DFT results

compound  case  theory  remark  O 1s binding energy shift without final-state effects, relative to the O average in the defect-free film [eV]  change in the atom's initial-state O 1s binding energy on introducing the defect [eV]
a-InGaZnO4 at a low density of 5.53 g/cm³  O atom (bonded to 2 In and 2 Ga; 3.17 Å from the defect) at an O vacancy (charge 0; the missing O was bonded to 2 In and 1 Zn; nearest metals In at 1.6 Å, In at 1.9 Å, Zn at 3.4 Å, Zn at 3.4 Å and Zn at 3.5 Å)  r²SCAN  not checked against measurements; a learned potential made the glass; with the core hole its sign may differ  0.14  0.17
amorphous In-Ga-Zn oxide (In:Ga:Zn = 1:3:6)  O atom (bonded to 1 In and 3 Zn; 3.09 Å from the defect) at an O vacancy (charge 0; the missing O was bonded to 1 Ga and 3 Zn; nearest metals Zn at 1.4 Å, Zn at 1.6 Å, Zn at 2.0 Å, Ga at 2.5 Å and Zn at 2.9 Å)  r²SCAN  not checked against measurements; a learned potential made the glass; with the core hole its sign may differ  -0.77  -0.09
amorphous indium gallium zinc oxide with an atomic ratio of In:Ga:Zn = 4:2:3  O atom (bonded to 1 In, 1 Ga and 1 Zn; 3.68 Å from the defect) at an O vacancy holding two H (charge 0; as two H on metals; the missing O was bonded to 2 In and 2 Ga; nearest metals Ga at 1.7 Å, Ga at 2.2 Å, In at 2.4 Å, In at 2.4 Å and Zn at 3.6 Å)  r²SCAN  not checked against measurements; a learned potential made the glass; with the core hole its sign may differ  -0.15  -0.02